First-principles data

Calculations on a chlorine interstitial defect in rock-salt MgO with DD-RSH-CAM (remark: the guest may have taken a host atom's site) yield a r_min(Cl–Mg), charge state q = +1 of 2.32 Å.